Computed values

gaseous SnCl2(OEt) (name: dichloro(ethoxo)tin) was studied in B2GP-PLYP-D3(BJ)//ωB97X-D3(BJ) (remark: not checked against measurements), where its vertical ionisation energy (VIE) equals 9.01 eV, its vertical electron affinity (VEA) equals 2.94 eV, its adiabatic EA equals 3.83 eV and its anion vertical electron detachment energy (VEDE) equals 4.42 eV.

Within PBEsol on HSE06 geometries, a substitutional Mg atom in diamond cubic Si (charge 0, spin 1, about C3v symmetry, nucleus: Si with 4 Si at 2.35 to 2.36 Å, 3.69 Å from the atom with the most spin, mean of 6 alike) is found to have a net unpaired spin inside the atomic Voronoi polyhedron of 0.031 electrons.

Within BEEF-vdW on rev-vdW-DF2 geometries, an ordered monolayer of the phosphonic acid C12H27O3P (R-PO(OH)2 → RPO3H* + H*, R = dodecyl, H* on a surface anion) on adsorbate-free monoclinic HfO$_2$($\bar{1}$11) surface (packing density 4.58 molecules/nm², 2 per supercell) (remark: not checked against measurements; a proton has passed between the heads, so the equation gives their average form) is found to have a reaction energy per molecule relative to the uncoated surface and gas-phase molecules (negative = favorable) of -2.58 eV.

Within TASK on r2SCAN geometries, Ga-site-doped InGaZnO$_4$ (R3m, Nb/(Nb + Ga) = 6.25 at.%, N_Nb = 7.7×10²⁰ cm⁻³) (crystal with separate Ga and Zn layers, neutral dopants in a periodic supercell, undoped r2SCAN lattice parameters, C$_s$ site symmetry, without SOC) (remark: not checked against measurements; another form is close in energy, and other methods may prefer it) is found to have an energy shift of the top of the valence band on doping, with the cores of the host atoms lined up of -0.030 eV, a retained spectral weight at the valence band maximum (VBM) of 96 %, a niobium character of the valence band edge of 0.1 %, a valence band edge spin splitting (minority minus majority) of 0.004 eV, a CBM shift upon doping, with host-core alignment of 0.004 eV and an unfolded spectral weight of the conduction band minimum of 98 %.